At the r²SCAN level, TaFeAl2 (C2/m, No. 12) shows a magnetic moment of 0.04 μB per atom.
According to r2SCAN+rVV10, Mg3AsP (P3m1, No. 156) has a magnetic moment of 0.00 μB per atom.
At the r²SCAN level, Ti8Si (C2/c, No. 15) shows a magnetic moment of 0.00 μB per atom.
At the r²SCAN level, Cd2Sb2O7 (cadmium pyroantimonate) (P2_1, No. 4) shows a magnetic moment of 0.00 μB per atom.
According to r²SCAN, LiCu5Al6Te12 (C2, No. 5) has a magnetic moment of 0.00 μB per atom.
At the r²SCAN level, RbSrSi2NH6F22 (P1, No. 1) shows a magnetic moment of 0.00 μB per atom.
At the r²SCAN level, Mg2TiNbO5N (Pbca, No. 61) shows a magnetic moment of 0.00 μB per atom.
At the r²SCAN level, Ni2Pt3 (Cmmm, No. 65) shows a magnetic moment of 0.57 μB per atom.
At the r²SCAN level, MgFeAg2 (P4/nmm, No. 129) (remark: the magnetic order is undecided) shows a magnetic moment of 0.71 μB per atom.
According to r²SCAN, LiLa4AlTiO10 (Cmc2_1, No. 36) has a magnetic moment of 0.00 μB per atom.
At the r²SCAN level, YTiN2 (R-3m) shows a magnetic moment of 0.00 μB per atom.
At the r²SCAN level, NaAgSn2F10·2H2O (C2/m, No. 12) shows a magnetic moment of 0.00 μB per atom.
At the r2SCAN+U level, Ba(VO)2(AsO4)2 (Cc, No. 9) (remark: the magnetic order is undecided) shows a magnetic moment of 0.00 μB per atom.
At the r²SCAN level, Ir6Ge (Pmc21) shows a magnetic moment of 0.00 μB per atom.
At the r²SCAN level, AuAlSi2 (P4/nmm, No. 129) shows a magnetic moment of 0.00 μB per atom.
According to r2SCAN+rVV10, Fe2ZrS7 (Pm, No. 6) has a magnetic moment of 0.00 μB per atom.